Computed values

According to DFT (PBE), the (110) surface of NbMo (I41/amd) (6.7 Å film) (remark: doubtful: it includes the strain energy of another functional's geometry) has a γ_surf of 2.67 J m⁻².